Mg5C in R-3m was studied in r2SCAN+SOC (remark: doubtful: it includes the strain energy of another functional's geometry), where its E_form equals 0.2 eV atom⁻¹.
Within HSE06, Sr2As2O2Te3 in C2/m is found to have an E_form of -1.3 eV atom⁻¹.
Within BLYP, Ti3IrCo2 in P4/mmm (remark: doubtful: it includes the strain energy of another functional's geometry) is found to have an E_form of -0.5 eV atom⁻¹.
Within MACE-MPA-0 (machine-learned potential), In5GaP4Sb2 in C222 is found to have an E_form of -0.2 eV atom⁻¹.
Within PBEsol, stannite ZnAg2SnTe4 is found to have an E_form of -0.1 eV atom⁻¹.
Within PET-OMat-S+D3(BJ) (machine-learned potential), Zn5S4Te in I-4 is found to have an E_form of -0.8 eV atom⁻¹.
Ba2Sr2CuPdO4Se2 in I-4m2 was studied in MACE-MPA-0 (machine-learned potential), where its E_form equals -1.8 eV atom⁻¹.
chalcopyrite BeGeP2 was studied in r²SCAN, where its E_form equals -0.3 eV atom⁻¹.
Within PBEsol, NaAgHgSiSeTe3 in P1 is found to have an E_form of -0.3 eV atom⁻¹.
Within r²SCAN, AgZnScSe3 in Cm is found to have an E_form of -1.0 eV atom⁻¹.
Within PBEsol, Nb5Pd in Cmmm is found to have an E_form of -0.1 eV atom⁻¹.
Within r2SCAN+D3(BJ), CuAg3Br4 in P-43m (remark: doubtful: it includes the strain energy of another functional's geometry) is found to have an E_form of -0.5 eV atom⁻¹.
Within rVV10, W2Mo2Te5Se3 in Pm is found to have an E_form of -0.2 eV atom⁻¹.
Within MS2, YAuCuSi2 in I-4m2 is found to have an E_form of -0.5 eV atom⁻¹.
ScSe in F-43m was studied in vdW-DF-cx, where its E_form equals -1.3 eV atom⁻¹.
Within HSE06, MgCuP in P63mc (remark: doubtful: it includes the strain energy of another functional's geometry) is found to have an E_form of -0.5 eV atom⁻¹.